DFT results

According to r2SCAN+rVV10, InNa3K2Cl6 in C2/m has a volume of 25.9 Å3/atom.
At the DFT-r2SCAN level, Cu3O6S in P21 shows a volume of 11.1 Å3/atom.
At the DFT-r2SCAN level, GaFe5Sc2B2 in P4/mbm shows a volume of 11.9 Å3/atom.
At the r2SCAN+rVV10 level, CeNa2RbBr8 in P2/m shows a volume of 34.5 Å3/atom.
At the DFT-r2SCAN level, Sn5Ag6Ca3 in Immm shows a volume of 23.2 Å3/atom.
At the r2SCAN+rVV10 level, Na3CmCl6 in R3 shows a volume of 26.0 Å3/atom.
At the DFT-r2SCAN level, Sn4Ag3MgCa2 in P-4m2 shows a volume of 24.6 Å3/atom.
At the r2SCAN+rVV10 level, Rb3CaPb2Br9 in P-3m1 shows a volume of 39.0 Å3/atom.
According to DFT-r2SCAN, U3PaNa4S8 in R-3m has a volume of 23.4 Å3/atom.
At the r2SCAN+rVV10 level, BaZnOTe in P3m1 shows a volume of 25.2 Å3/atom.
According to r2SCAN+rVV10, Pa2LiBr11 in Ibam has a volume of 39.3 Å3/atom.
According to r2SCAN+rVV10, C20H13F3N2O2 in P-1 has a volume of 9.9 Å3/atom.
At the DFT-r2SCAN level, Th3Cu2S7 in P63 shows a volume of 21.0 Å3/atom.
According to DFT-r2SCAN, GaTlSiO4 in P63 has a volume of 15.4 Å3/atom.
According to DFT-r2SCAN, AlCrNb in Amm2 has a volume of 15.2 Å3/atom.
According to DFT-r2SCAN, Li3Ce2ZrSe6 in C2/m has a volume of 23.9 Å3/atom.
According to DFT-r2SCAN, Mn9Hf2Sc in P1 has a volume of 16.1 Å3/atom.
At the DFT-r2SCAN level, AlAg2Ca in Pnma shows a volume of 21.1 Å3/atom.
At the DFT-r2SCAN level, PtSc3N in Pm-3m shows a volume of 16.4 Å3/atom.
At the r2SCAN+rVV10 level, CdGa2Po4 in I-4 shows a volume of 34.6 Å3/atom.
According to DFT-r2SCAN, Rh2Y2La in Cmcm has a volume of 25.5 Å3/atom.
At the DFT-r2SCAN level, PbMgB2O6 in R-3 shows a volume of 10.1 Å3/atom.
At the DFT-r2SCAN level, Ru2La2Si2C in C2/m shows a volume of 19.2 Å3/atom.
At the DFT-r2SCAN level, Rb2Tl4O7 in P-31m shows a volume of 17.2 Å3/atom.
According to DFT-r2SCAN, HfCdTeO6 in P-31c has a volume of 13.0 Å3/atom.
At the DFT-r2SCAN level, GaIrNi3 in P21/c shows a volume of 11.9 Å3/atom.
At the DFT-r2SCAN level, AlCr8Nb2Hf in R3m shows a volume of 13.7 Å3/atom.
At the DFT-r2SCAN level, La4Ge2Sb in I-42d shows a volume of 30.7 Å3/atom.
At the DFT-r2SCAN level, Ca2TiPt4Si3 in P-4m2 shows a volume of 17.7 Å3/atom.
According to DFT-r2SCAN, Ag2YLa in P4/mmm has a volume of 25.8 Å3/atom.
At the r2SCAN+U level, NiLi3OF3 in P4/mmm shows a volume of 8.4 Å3/atom.
According to DFT-r2SCAN, Al2MgLa2 in P4/mbm has a volume of 28.4 Å3/atom.